Compound, Symmetry, Theory, Result
In2PdAu3Sn3, #156, r²SCAN, N(E) within ~0.2 eV of E_F 0.338 states/eV per atom
Ni3Cd, #25, r²SCAN, N(E) within ~0.2 eV of E_F 1.040 states/eV per atom; average band velocity magnitude at E_F 2.607 10⁵ m/s; spin polarization P close to the Fermi level -63.27 %; largest single-site spin moment (m_max) 0.708 μ_B
CrP2Se6, #146, r²SCAN+rVV10, N(E) within ~0.2 eV of E_F 0.476 states/eV per atom; largest single-site spin moment (m_max) 2.942 μ_B
MgYRh2Sn2, P-3m1, WC, N(E) within ~0.2 eV of E_F 0.479 states/eV per atom